Calculated properties

Formula; Space group; Case; Method; Remark; Result
epsilon-InSe; P-6m2; (10-12) surface; r2SCAN+rVV10; may be polar; specific surface energy 0.68 J m-2
tetragonal MgFe₃Cr₈O₁₆; P4̄m2; -; DFT-HSE06; -; mean atomic volume 10.4 A^3/atom
triclinic La₁₅Cu₁₆SnO₄₈; P1; -; r2SCAN+U; -; B0 168 GPa
orthorhombic Ca₃Cu₄Ge₄; Immm; -; r2SCAN+rVV10; -; mean atomic volume 18.8 A^3/atom